Calculated properties

r²SCAN predicts that Mg2HfIn3 (space group Cmmm) has a real relative permittivity (n² − k²) at 633 nm of -3.2 and an imaginary part of the dielectric constant at a wavelength of 633 nm of 33.

r²SCAN gives K2CrO3(SO4) (space group P2_1/c) a S quadrupolar coupling constant C_Q (absolute value) of 10.9 MHz and a highest S NQR frequency of 5.44 MHz.